At the DFT-PBEsol level, AgScSeTe (No. 160) shows a bulk modulus of 55 GPa.

At the MACE-MPA-0 (machine-learned potential) level, Pt3Ag7 (No. 38) shows a bulk modulus of 113 GPa.